First-principles data

Bi2Ga2Te3 (R-3m, No. 166) by PBE+D3(BJ) -> DOS within ~0.2 eV of EF 0.458 states/eV per atom
FeCoNi (P3m1), +2.4% shear strain between [0001] and [1-100] by DFT (PBEsol) -> DOS within ~0.2 eV of EF 1.226 states/eV per atom, avg. Fermi velocity vF 2.442 10⁵ m/s, spin polarization around the Fermi energy -70.21 %, largest atomic spin magnetic moment 2.506 μB
InGa2AlSe6 (R3), +0.8% biaxial strain in the (0001) plane by DFT (PBEsol) (remark: doubtful) -> DOS within ~0.2 eV of EF 0.014 states/eV per atom
MnVZn6 (P4/mmm, No. 123), -1.6% equibiaxial strain in (001) by DFT (PBEsol) (remark: doubtful) -> DOS within ~0.2 eV of EF 0.416 states/eV per atom, spin polarization around the Fermi energy 2.43 %, largest atomic spin magnetic moment 2.320 μB, E(ε) − E(0) 4.499 meV/atom, half-trace of the in-plane stress tensor (compression negative) -3.128 GPa
AsLiPb (P4_2/mmc, No. 131) by DFT-LDA -> DOS within ~0.2 eV of EF 0.227 states/eV per atom
L10 FeNi (P4/mmm, No. 123), uniaxial [001] strain of -0.8% by DFT (PBE) -> DOS within ~0.2 eV of EF 0.637 states/eV per atom, avg. Fermi velocity vF 4.685 10⁵ m/s, spin polarization around the Fermi energy -46.91 %, largest atomic spin magnetic moment 2.642 μB, E(ε) − E(0) 0.502 meV/atom, longitudinal stress in uniaxial tension (+) or compression (−) -1.491 GPa [experiment: unstrained Fe0.5Ni0.5 (alloy, Fm-3m): ordered moment 2.54 μB (single crystal, for Fe, 300 K, disordered, neutron scattering)]
CN4Ti5 (C2/m, No. 12) by LAK -> DOS within ~0.2 eV of EF 0.348 states/eV per atom
TiSn2Se6 (C2/m), -1% uniaxial strain along [010] by DFT-LDA -> DOS within ~0.2 eV of EF 0.323 states/eV per atom
Zr3STe5 (P3m1), -3% biaxial strain in the (0001) plane, other dimensions held by DFT-LDA -> DOS within ~0.2 eV of EF 0.363 states/eV per atom
NiCu4Al2 (R3m), +2.25% biaxial strain in the (0001) plane by DFT (PBEsol) -> DOS within ~0.2 eV of EF 0.388 states/eV per atom
Ge3Pb (P-4m2, No. 115), cell parameters taken from SnGe3 by r²SCAN+rVV10 (remark: doubtful) -> DOS within ~0.2 eV of EF 0.054 states/eV per atom
4H-Ag (P6_3/mmc, No. 194), under +6.75% shear between [1-100] and [0001] by RPBE+D3 -> DOS within ~0.2 eV of EF 0.274 states/eV per atom
Ag3BY (Pm-3m, No. 221) by DFT (PBEsol) -> DOS within ~0.2 eV of EF 0.397 states/eV per atom
C2N3V2W3 (Pm, No. 6) by AM05 -> DOS within ~0.2 eV of EF 0.197 states/eV per atom
Sn2CGe (P63mc), -1% biaxial strain in the (0001) plane by DFT (PBEsol) -> DOS within ~0.2 eV of EF 0.248 states/eV per atom, E(ε) − E(0) 2.064 meV/atom, half-trace of the in-plane stress tensor (compression negative) -1.369 GPa
Co3FeMnNi3 (P4mm, No. 99) by DFT (PBE) -> DOS within ~0.2 eV of EF 1.022 states/eV per atom, spin polarization around the Fermi energy -26.55 %, largest atomic spin magnetic moment 3.000 μB
FeSe, 2D sheet by PW91 (remark: doubtful) -> DOS within ~0.2 eV of EF 0.696 states/eV per atom
MoN2Nb (Pmm2, No. 25), cell parameters taken from WMoN2 by rSCAN -> DOS within ~0.2 eV of EF 0.370 states/eV per atom
hcp Pd (P63/mmc), at 4.5 GPa by DFT-LDA -> DOS within ~0.2 eV of EF 2.382 states/eV per atom, avg. Fermi velocity vF 2.283 10⁵ m/s
hcp Zn (P6_3/mmc, No. 194) by revPBE -> DOS within ~0.2 eV of EF 0.235 states/eV per atom, avg. Fermi velocity vF 12.05 10⁵ m/s, intraband plasma frequency ωp (isotropic average) 9.048 eV, ħω_p,ab 8.073 eV, intraband plasma frequency ωp (E ∥ c) 10.73 eV, directionally averaged resistivity–mean free path product 8.790 10⁻¹⁶ Ω m² [experiment: plasma energy 10 eV]
TaW2 (Fmmm, No. 69), +2.4% equibiaxial strain in (001) by DFT (PBEsol) -> DOS within ~0.2 eV of EF 0.482 states/eV per atom, avg. Fermi velocity vF 7.120 10⁵ m/s
S2Ta, 2D sheet, isotropic in-plane strain of +1% by DFT (PBE) -> DOS within ~0.2 eV of EF 0.540 states/eV per atom, E(ε) − E(0) 2.238 meV/atom, mean normal membrane stress (tension positive) 1.114 N/m
NiAs-type CrTe, under +2.25% shear between [11-20] and [0001] by r2SCAN meta-GGA -> DOS within ~0.2 eV of EF 0.354 states/eV per atom, avg. Fermi velocity vF 4.165 10⁵ m/s, spin polarization around the Fermi energy 95.78 %, largest atomic spin magnetic moment 3.841 μB [experiment: unstrained CrTe (NiAs type, P63/mmc): ordered moment 2.45 μB (for Cr)]
RuCoNi (P21/m) by DFT (PBE) -> DOS within ~0.2 eV of EF 1.445 states/eV per atom, spin polarization around the Fermi energy -16.56 %, largest atomic spin magnetic moment 1.066 μB
CoCu3 (R-3m, No. 166), -4.5% equibiaxial strain in (11-20) by DFT (PBEsol) -> DOS within ~0.2 eV of EF 0.672 states/eV per atom, avg. Fermi velocity vF 4.120 10⁵ m/s, spin polarization around the Fermi energy -49.93 %, largest atomic spin magnetic moment 1.426 μB, E(ε) − E(0) 45.75 meV/atom, half-trace of the in-plane stress tensor (compression negative) -15.13 GPa
AgCo2Cu3Sn2 (Amm2, No. 38) by DFT-LDA -> DOS within ~0.2 eV of EF 0.753 states/eV per atom, spin polarization around the Fermi energy -15.56 %, largest atomic spin magnetic moment 0.384 μB
InTe (P63/mmc) by revPBE (remark: doubtful) -> DOS within ~0.2 eV of EF 0.536 states/eV per atom, avg. Fermi velocity vF 4.951 10⁵ m/s
N2TaW (Imm2, No. 44), +1.5% biaxial (001) strain at constant perpendicular cell length by DFT-LDA -> DOS within ~0.2 eV of EF 0.367 states/eV per atom, avg. Fermi velocity vF 5.221 10⁵ m/s
PtNiGeSi (Pmn21) by WC -> DOS within ~0.2 eV of EF 0.261 states/eV per atom
Ni5PtSi3 (Amm2, No. 38) by WC -> DOS within ~0.2 eV of EF 0.264 states/eV per atom
AgB4Rh3 (Pmm2, No. 25), uniaxial [001] strain of +1.5% by DFT (PBE) -> DOS within ~0.2 eV of EF 0.625 states/eV per atom
CoAl3 (Pm-3m), +2.4% uniaxial strain along [111] by SCAN -> DOS within ~0.2 eV of EF 0.348 states/eV per atom